Calculated properties

Ag1 Cu1 Hg1 Se4 Si1 (I4̄) / r²SCAN / mass density 6.18 g cm⁻³ / ΔE vs. competing phases 8 meV per atom / cohesive energy (E_coh) 3.08 eV per atom
Se4 Tl1 Y5 (I4/m) / r²SCAN+rVV10 / mass density 6.41 g cm⁻³ / ΔE vs. competing phases 1 meV per atom / cohesive energy (E_coh) 5.24 eV per atom / DOS(EF) 0.33 per eV per atom
Bi2 Pd3 (Cmcm) / r²SCAN / mass density 11.74 g cm⁻³ / ΔE vs. competing phases 26 meV per atom / cohesive energy (E_coh) 3.61 eV per atom / DOS(EF) 0.50 per eV per atom
Au4 Rb1 Zn4 (I4/m) / r²SCAN / mass density 9.92 g cm⁻³ / ΔE vs. competing phases 16 meV per atom / cohesive energy (E_coh) 2.54 eV per atom / DOS(EF) 0.31 per eV per atom
Au1 Ru2 Sc3 (P3̄m1) / r²SCAN / mass density 8.64 g cm⁻³ / ΔE vs. competing phases 34 meV per atom / cohesive energy (E_coh) 5.40 eV per atom / DOS(EF) 0.27 per eV per atom
K2 Pd1 Se2 (Immm) / r²SCAN+rVV10 / mass density 4.30 g cm⁻³ / ΔE vs. competing phases -62 meV per atom / cohesive energy (E_coh) 3.39 eV per atom
Ag1 Ba1 Bi1 Se3 (P2₁/m) / r²SCAN+rVV10 / mass density 6.69 g cm⁻³ / ΔE vs. competing phases 8 meV per atom / cohesive energy (E_coh) 3.71 eV per atom
Ga1 O3 Sn1 (P3̄1m) / r²SCAN / mass density 5.32 g cm⁻³ / ΔE vs. competing phases 145 meV per atom / cohesive energy (E_coh) 4.62 eV per atom
C2 La1 Ru2 (Fddd) / r²SCAN / mass density 8.59 g cm⁻³ / ΔE vs. competing phases 40 meV per atom / cohesive energy (E_coh) 6.55 eV per atom / DOS(EF) 0.51 per eV per atom
ordered SrIn₀.₅Al₁.₅ (Cm) / r²SCAN / mass density 3.91 g cm⁻³ / ΔE vs. competing phases 9 meV per atom / cohesive energy (E_coh) 3.17 eV per atom / DOS(EF) 0.20 per eV per atom
Cl5 Hg2 K1 (P2₁/m) / r²SCAN+rVV10 / mass density 4.73 g cm⁻³ / ΔE vs. competing phases 19 meV per atom / cohesive energy (E_coh) 2.33 eV per atom
Au1 I2 (P1̄) / r²SCAN+rVV10 / mass density 7.32 g cm⁻³ / ΔE vs. competing phases 14 meV per atom / cohesive energy (E_coh) 2.27 eV per atom
P3 Pd2 Sr3 (Cmcm) / r²SCAN / mass density 5.19 g cm⁻³ / ΔE vs. competing phases 34 meV per atom / cohesive energy (E_coh) 4.08 eV per atom / DOS(EF) 0.31 per eV per atom
LaMn2P2 (I4/mmm) / r²SCAN / mass density 5.57 g cm⁻³ / ΔE vs. competing phases 9 meV per atom / cohesive energy (E_coh) 4.48 eV per atom / DOS(EF) 0.45 per eV per atom
NaScRh2 (Fm-3m) / r²SCAN / mass density 7.07 g cm⁻³ / ΔE vs. competing phases 318 meV per atom / cohesive energy (E_coh) 4.26 eV per atom / DOS(EF) 0.48 per eV per atom
Ta2MnB2 (P4/mbm) / r²SCAN+rVV10 / mass density 13.09 g cm⁻³ / ΔE vs. competing phases 1 meV per atom / cohesive energy (E_coh) 7.27 eV per atom / DOS(EF) 0.41 per eV per atom
Bi1 Ca5 Si2 (I4/mcm) / r²SCAN / mass density 3.40 g cm⁻³ / ΔE vs. competing phases -32 meV per atom / cohesive energy (E_coh) 3.51 eV per atom / DOS(EF) 0.08 per eV per atom
Al2 Ti1 Zn1 (P4/mmm) / r²SCAN+rVV10 / mass density 4.65 g cm⁻³ / ΔE vs. competing phases -13 meV per atom / cohesive energy (E_coh) 3.95 eV per atom / DOS(EF) 0.30 per eV per atom
Ga6 Ir7 Y4 (Im3̄m) / r²SCAN / mass density 12.02 g cm⁻³ / ΔE vs. competing phases 8 meV per atom / cohesive energy (E_coh) 5.74 eV per atom / DOS(EF) 0.47 per eV per atom
Al1 Si1 Te1 (R3̄m) / r²SCAN+rVV10 / mass density 3.73 g cm⁻³ / ΔE vs. competing phases 0 meV per atom / cohesive energy (E_coh) 3.98 eV per atom
Al1 Fe1 Mn1 (P6₃/mmc) / r²SCAN / mass density 5.71 g cm⁻³ / ΔE vs. competing phases 68 meV per atom / cohesive energy (E_coh) 3.99 eV per atom / DOS(EF) 0.28 per eV per atom
bismuth niobate (P1̄) / r²SCAN / mass density 7.36 g cm⁻³ / ΔE vs. competing phases 7 meV per atom / cohesive energy (E_coh) 5.62 eV per atom; vs experiment: BiNbO4 (phase not stated): density 7.297 g/cm³ (from XRD lattice parameters)
LiMg2Ga (Fm-3m) / r²SCAN / mass density 2.88 g cm⁻³ / ΔE vs. competing phases 3 meV per atom / cohesive energy (E_coh) 2.16 eV per atom / DOS(EF) 0.22 per eV per atom
Bi1 In1 S3 (P2₁/m) / r²SCAN+rVV10 / mass density 5.62 g cm⁻³ / ΔE vs. competing phases 29 meV per atom / cohesive energy (E_coh) 3.46 eV per atom